First-principles data

AuIn₄ [Ccce]; PBEsol; electronic density of states near the Fermi level (within about 0.2 eV) 0.396 states/eV per atom
LaGa₂ [P6/mmm]; LDA; electronic density of states near the Fermi level (within about 0.2 eV) 0.563 states/eV per atom; mean Fermi velocity ⟨v_F⟩ 4.440 10⁵ m/s
La, (0001)-oriented film, about 9 Å thick; LDA (VWN) (remark: doubtful: the average over energy may be far from the value at the Fermi level itself, and can even change the other way); electronic density of states near the Fermi level (within about 0.2 eV) 2.565 states/eV per atom
TaW₂ [Fmmm], (001) facet, 13.5 Å film; PBE; electronic density of states near the Fermi level (within about 0.2 eV) 0.604 states/eV per atom
AuGa [Pnma], (010) facet, 3.7 Å film; r2SCAN (remark: doubtful); electronic density of states near the Fermi level (within about 0.2 eV) 0.326 states/eV per atom
Hf₂Al₃ [Fdd2], (100) facet, 9.5 Å film; PBEsol; electronic density of states near the Fermi level (within about 0.2 eV) 0.741 states/eV per atom
LaI [P63/mmc], (11-20) surface, 9.9 Å film; PBE; electronic density of states near the Fermi level (within about 0.2 eV) 0.923 states/eV per atom
δ′-Ti₂N; PBE; electronic density of states near the Fermi level (within about 0.2 eV) 0.446 states/eV per atom